Computed values

According to rev-vdW-DF2, Sc-doped stepped Ir(211) (one dopant atom on the Ir site 2.2 Å below the surface) (remark: this method missed its lab check on pure metals) has a substitutional energy of Sc at the Ir site (μ_Sc and μ_Ir from the pure solids) of -2.57 eV and an impurity segregation energy, E(this site) − E(same site type 4.6 Å deep) of -0.59 eV. At the r²SCAN+rVV10 level, the reaction InMe3 → InMe2* + Me* (dissociative adsorption) on (110) face of tungsten with 0.5 monolayer of atomic oxygen in a (2×1) superstructure on threefold-coordinated hollow sites (A = 1.13 nm² per surface cell) shows a R(In-C) in the transition-state geometry, bond broken of 2.23 Å and a νi(TS), lower bound of 28 cm-1. According to RPBE//rev-vdW-DF2, SiH₂Cl₂(ads) → SiHCl₂(ads) + H(ads) on Si-terminated TaSi₂(101̄2), CH₃O-precovered at 7.9 nm⁻² (in-plane cell area 1.53 nm²) (remark: the layer has a lower arrangement that the search missed; the surface itself rearranges; counts from the reactant's rearranged layer; the top may be too high, as its layer is in a higher form than the reactant's; the search may have missed a lower arrangement of the layer; may include a further rebuilding of the surface; the barrier may be too low, as DFT didn't follow the whole path) has an apparent activation energy relative to the gas-phase reactant of 2.30 eV. At the ωB97M-V//r²SCAN+rVV10 level, the reaction O-H* + ZrCp(NMe2)3 → O-Zr(C5H5)(NMe2)2* + HNMe2 (first ligand exchange) on hydroxylated m-HfO₂(1̄11) (2.3 terminal OH, 2.3 bridging OH and 2.3 H₂O per nm²) (A = 1.31 nm² per surface cell) (remark: r2SCAN+rVV10 missed its lab check on barriers) shows a surface reaction barrier from the adsorbed reactant, E_act of 0.17 eV, an apparent barrier referenced to separated reactants of -0.99 eV and an activation energy of the reverse reaction starting from the adsorbed products of 0.45 eV.